Calculated properties

compound & space group & system & method & average surface formation energy [J m⁻²] & isotropic part of the mean tensile surface stress [N/m] \\
\hline
Co3In2S2 & R-3m & (10-11) surface, ending in CoIn over S and, on the other side, ending in S over Co2In & r2SCAN & 1.20 & 0.5 \\